Simulation summary

Within HSE, the complex formed by nitrogen incorporated on the oxygen sublattice and boron incorporated on the silicon sublattice in alpha-quartz silicon dioxide (lowest-energy structure taken separately for each charge) (remark: the spin is unsure; not checked against measurements) is found to have a transition level above valence band (0/-1) of 3.43 eV, a pressure coefficient of the transition level's height above the valence band (0/-1) of -29 meV/GPa and a pressure coefficient of the transition level's depth below the conduction band (0/-1) of 134 meV/GPa. Diffusion of interstitial carbon in Re (rhenium) in #194 (C adjacent to 4 Re at the highest saddle for diffusion parallel to the (001) plane) was studied in r²SCAN, where its vibrational energy ħω of C in the fixed host (lower of two modes across the path) equals 37 meV and its vibrational energy ħω of C in the fixed host (higher of two modes across the path) equals 135 meV. the reactant complex of the gas-phase protolysis Ru(Me-amd)2(CO)2 + CH3CH(CH3)OH → Ru(CH3CH(CH3)O)(Me-amd)(CO)2 + HMe-amd (singlet; HMe-amd: N,N'-dimethylacetamidine, Me-amd: N,N'-dimethylacetamidinate) was studied in PBE0-D3(BJ)//ωB97X-D3(BJ) (remark: not checked against measurements), where its enthalpy at 298 K relative to the separated reactants equals -30.7 kJ/mol. Within harmonic transition-state theory on rev-vdW-DF2, the reaction HCOOH* → COOH* + H* on Rh(211) precovered with 5.6 Cl per nm² (1.07 nm² cell) (remark: this method missed its lab check on clean surfaces' barriers; the barrier may be too high, as the path starts above the reactants' lowest state; any barrier to entering the layer is left out) is found to have a log10 of the reaction probability per collision from the gas (300 °C, if the layer doesn't block it) of -4.6. Diffusion of interstitial carbon in sinoite (disilicon dinitride oxide) (path: the lowest for long-range travel, charge 0) was studied in HSE (remark: a rival form or path lies close; a doubtful electronic state; not checked against measurements), where its lowest principal value of the saddle's elastic dipole less the ground state's orientation average (positive if it expands the crystal) equals -3.2 eV, its middle principal value of the saddle's elastic dipole less the ground state's orientation average (positive if it expands the crystal) equals 0.8 eV and its highest principal value of the saddle's elastic dipole less the ground state's orientation average (positive if it expands the crystal) equals 10.1 eV. Si replacing Ti in the TiN(001) / a-Al2O3 / TiN(001) stack with 5.2 O atoms per nm² in excess (1.0 Å from the outermost atomic plane of the electrode at interface 1, coordinated by 5 N and 1 O, 8.6×10¹³ cm⁻²) was studied in LAK (remark: one site in one model; the defect moves or rebonds away from this site), where its Bader charge of the Si atom equals 3.25 e. loss of one H atom from adsorbed CH3NC(CH3)NCH2 to the surface, forming CH3NC(CH3)NCH* and H*, on Al-terminated NiAl(100) was studied in RPBE//rev-vdW-DF2 (remark: not checked against measurements), where its reaction energy (each species adsorbed separately) equals 0.52 eV. Within LAK on r2SCAN geometries, an In atom (bonded to 6 O; 3.61 Å from the defect) at interstitial H (charge -1; as H on metal; nearest metals Ga at 1.8 Å, In at 1.9 Å, In at 3.0 Å, In at 3.6 Å and In at 3.7 Å) in amorphous In-Ga mixed oxide with a molar In-to-Ga ratio of 1:1 (remark: such values missed their lab check, which had only other elements; a learned potential made the glass; usually not the lowest form at this charge; includes a lasting rearrangement of the glass) is found to have a quadrupole coupling C_Q of ¹¹⁵In of 238 MHz. Within r²SCAN, an In atom (bonded to 5 O; 3.64 Å from the defect) at an O vacancy with one H 2.9 Å away (charge -1; as H on metal; the missing O was bonded to 3 In and 1 Zn; the metals nearest to the vacant site are In at 1.9 Å, In at 2.1 Å, Zn at 2.2 Å, In at 2.2 Å and In at 3.6 Å) in amorphous oxide with a metal composition of In:Ga:Zn = 4:1:1 (remark: such values missed their lab check, which had only other elements; a learned potential made the glass; it may ionize in a larger cell; metals trap two of the electrons, and in HSE06 such forms are almost never as stable as charge +1) is found to have a quadrupole coupling C_Q of ¹¹⁵In of -206 MHz and a field-gradient asymmetry η of 0.67. Within r2SCAN+rVV10, Mg-substituted perovskite BaZrO3 (1 Mg on Ba sites per 8 formula units) (stress-free, space group Amm2, pseudocubic axes a ≤ b ≤ c) (remark: not checked against measurements) is found to have a lattice constant a of 4.151 Å, a lattice constant b of 4.191 Å, a lattice constant c of 4.191 Å, a volume per formula unit of 72.91 Å³, a mean bond angle at the anions that join octahedra of 166.8 degrees and a largest deviation of a cell angle from 90° of 0.7 degrees. Within r2SCAN+rVV10, MoF6 adsorbed on bare Pd(111) (coverage 0.95 per nm², intact) is found to have a net Bader charge on the adsorbate of -0.55 e and a work function change on adsorption of 0.68 eV. Within DD-r2SCAN, the complex formed by an oxygen vacancy and carbon incorporated on the oxygen sublattice in monoclinic gallium(III) oxide (at O sites with 4 Ga neighbors (average 2.01 Å) and 3 Ga neighbors (average 1.87 Å), spin moment 1 μB in the -1 charge state and 0 μB in the -2 charge state, with the -1 charge state in a metastable structure) (remark: one charge is never the lowest (negative U); the host also self-traps holes; such barriers missed their lab check, and real ones can be far lower) is found to have a Marcus capture barrier (hole capture at charge -2) of 1.41 eV. an antipolar Pbca ZrO2 (001) slab in vacuum (6 cation layers) (indexed on a 10.1 × 5.3 × 5.1 Å cell, bare, doped with 2 N for O and 1 O vacancy per 53 Å² cell, dopants in the middle layers) was studied in one-shot HSE06 on r2SCAN+rVV10 orbitals and geometries (remark: not checked against measurements; the doped film is only metastable; includes a rearrangement of a face), where its solution energy (taking up NH3 and giving off H2O) equals 2.750 eV per N. Within r²SCAN, the complex formed by a native carbon interstitial and a tin substitutional in diamond (carbon) (lowest-energy structure taken separately for each charge) (remark: depends on the cell's size) is found to have a lowest principal value of the elastic dipole (positive if it expands the crystal) (charge -1, Fermi level at the valence band top) of 53.0 eV, a middle principal value of the elastic dipole (positive if it expands the crystal) (charge -1, Fermi level at the valence band top) of 65.5 eV and a highest principal value of the elastic dipole (positive if it expands the crystal) (charge -1, Fermi level at the valence band top) of 115.6 eV. Within TASK, V_O–N complex near the a-HfO2/a-SiO2 interface (distance from interface 1 into the amorphous HfO2: 0.3 Å) (remark: one site in one model; shallow levels aren't counted) is found to have a stable charge with the Fermi level at the VBM of amorphous HfO2 of 2 e and a stable charge with the Fermi level at the CBM of amorphous HfO2 of -1 e. adsorbed Cl2 on fluorinated bixbyite-phase Y2O3(111) with a bridging F density of 3.1 nm⁻² (molecular adsorption, coverage 0.52 nm⁻²) was studied in rev-vdW-DF2//r2SCAN+rVV10 (remark: not checked against measurements; partly dissociated, with a bond stretched by over 18%; at best metastable, as a reacted form is lower in r2SCAN+rVV10), where its adsorption energy (negative if bound) equals -0.84 eV. An H atom (of a hydroxyl; nearest O at 0.965 and 2.83 Å; its O has Zn at 2.14 Å (which has 4 O), In at 2.22 Å (6 O), Zn at 2.23 Å (5 O)) at interstitial H (charge -1; as a hydroxyl; nearest metals Ga at 2.6 Å, In at 2.7 Å, In at 2.7 Å, Zn at 2.8 Å and Zn at 2.8 Å) in amorphous In-Ga-Zn oxide (In:Ga:Zn = 3:1:2) was studied in HSE06 on r2SCAN geometries (remark: such values missed their lab check, which had only other elements; a learned potential made the glass; metals trap two of the electrons, and in HSE06 such forms are almost never as stable as charge +1; includes a lasting rearrangement of the glass), where its quadrupole coupling C_Q of ²H equals 0.302 MHz and its field-gradient asymmetry η equals 0.02. Within HSE06-D3(BJ)//r2SCAN+rVV10, the etch step (*Ge)SiI3 + H(g) → *Ge• + SiHI3(g) (H• breaking the last Si-Ge back bond, from the Si side) on Ge(111) surface with each topmost Ge atom bonded to one H atom (simulation cell of 1.25 nm²) (remark: its electronic state is in doubt; its k-points omit Γ, so the gap may be too wide) is found to have a calculated gap of the thin slab with its surface states (at the transition state) of 0.28 eV. Within transition-state theory on r2SCAN+rVV10 with RPBE's prefactor, a single Mg adatom on Ni(100) (remark: this method missed its lab check on barriers) is found to have a rate per path of hopping in the easiest direction (25 °C) of 4.3e+06 s⁻¹, a rate per path of hopping in the easiest direction (100 °C) of 6.9e+07 s⁻¹, a rate per path of hopping in the easiest direction (250 °C) of 1.6e+09 s⁻¹ and a rate per path of hopping in the easiest direction (400 °C) of 9.4e+09 s⁻¹. Within HSE, the complex formed by boron on the nitrogen site and aluminum incorporated on the boron sublattice in h-boron nitride (at the measured lattice, charge +1, spin 1/2, about Cs symmetry, nucleus: N with 3 B at 1.40 to 1.46 Å, 2.71 Å from the atom with the most spin, mean of 2 alike) is found to have a principal ¹⁴N hyperfine value (smallest in size) of -0.56 MHz, a principal ¹⁴N hyperfine value (middle in size) of -1.00 MHz, a principal ¹⁴N hyperfine value (largest in size) of 5.78 MHz and a core-polarization part of the isotropic ¹⁴N hyperfine coupling of -2.20 MHz. The complex formed by the hydrogen interstitial and zirconium incorporated on the scandium sublattice in cubic scandia in #206 (charge 0, C1 symmetry, local vibrational mode: the highest of 3) was studied in PBEsol at r2SCAN's lattice, where its harmonic wavenumber (80-site cell, one k-point) equals 1360 cm-1. An H on metal at an O vacancy holding one H (charge -1; with two electrons trapped on metals) in amorphous In-Ga-Zn oxide (In:Ga:Zn = 2:1:2) was studied in r²SCAN (remark: such values missed their lab check, which had only other elements; a learned potential made the glass; most sites may ionize in a larger cell; some sites aren't minima in HSE06; some sites include a lasting rearrangement of the glass; most sites are probably less stable than at charge +1), where its size of the quadrupole coupling C_Q of ²H (mean over 25 sites) equals 0.062 MHz, its size of the quadrupole coupling C_Q of ²H (lowest of 25 sites) equals 0.030 MHz, its size of the quadrupole coupling C_Q of ²H (highest of 25 sites) equals 0.101 MHz, its scatter (1σ) of the size of the quadrupole coupling C_Q of ²H (over 25 sites) equals 0.019 MHz, its size of the quadrupole coupling C_Q of ²H (mean over the 4 sites where it's bonded to 1 Ga and 1 Zn) equals 0.076 MHz and its size of the quadrupole coupling C_Q of ²H (mean over the 5 sites where it's bonded to 2 In) equals 0.058 MHz. gaseous Mo((CH3)3CN)2(SiH3)Cl was studied in ωB97X-D3(BJ), where its dipole moment equals 4.40 D. Within rev-vdW-DF2, the reaction SiH4* → SiH3* + H* on Si-terminated IrSi(011) (axes b < a < c) precovered with 2.5 CH2CHCH2 per nm² (1.57 nm² cell) (remark: this method missed its lab check on clean surfaces' barriers) is found to have an activation barrier from the adsorbed reactant of 0.06 eV and a reverse activation barrier from the separately adsorbed products of 2.04 eV.